Computed values

r²SCAN+rVV10 predicts that initially bare NiSi(010), in the setting Pnma, whose b is the shortest axis, after adsorbing 7.1 I per nm² (1.13 nm² cell) (remark: a rebuilt layer, which a real surface needn't reach; from a provisional projection; the starting surface has a lower form) has an average ICOHP of the I-Si bonds for added I coordinated to 1 Si of -5.45 eV and an ICOBI_avg (I–Si) for added I with 1 I–Si bonds of 0.92.
r²SCAN+rVV10 predicts that H-terminated Si(111) (one H per top Si atom) with 0.9 H per nm² replaced by I (1.15 nm² slab cell) (remark: from a provisional projection) has an average ICOHP of the I-Si bonds for added I coordinated to 1 Si of -5.14 eV and an ICOBI_avg (I–Si) for added I with 1 I–Si bonds of 0.91.